Calculated properties

* MgRh6SiAs3 [P-6m2], neutral Mg-on-As antisite, 33-atom cell, from the pure elements: r²SCAN+SOC (remark: doubtful: it includes the strain energy of another functional's geometry) E_form 1.04 eV
* Ge₂MoPt₂Si [Pmc2₁], neutral V_Ge defect (next to 2 Ge, 1 Mo and 5 Pt), 24-atom supercell, elemental reference states: optB88-vdW (remark: doubtful: it includes the strain energy of another functional's geometry) E_form 1.55 eV
* MgO₃Zn₂ [P3̄m1], neutral Hᵢ defect, 48-atom supercell, elemental reference states: MS0 (remark: doubtful: it includes the strain energy of another functional's geometry) E_form 2.46 eV
* Mg₄S₅Se₃Zn₄ [P3m1], neutral V_Se defect (site 3 of 3), 48-atom supercell, elemental reference states: r²SCAN+rVV10 E_form 4.00 eV
* Ca₃LaNi₈ [R3m], neutral V_Ni defect (site 2 of 4), 36-atom supercell, elemental reference states: DFT-HSE06 (remark: doubtful: it includes the strain energy of another functional's geometry) E_form 1.28 eV
* MgZr2Rh [P4mm], neutral Zr vacancy (4-fold site), 32-atom cell, from the pure elements: PET-OMAD-S (machine-learned potential) E_form 3.40 eV
* AlGaMgSe₃Te [P1], neutral Ga_Te defect, 35-atom supercell, elemental reference states: optB88-vdW (remark: doubtful: it includes the strain energy of another functional's geometry) E_form 2.33 eV
* AuIn₃Zr₄ [P4/mmm], neutral Au_In defect (site 1 of 2), 32-atom supercell, elemental reference states: DFT-HSE06 (remark: doubtful: it includes the strain energy of another functional's geometry) E_form -0.04 eV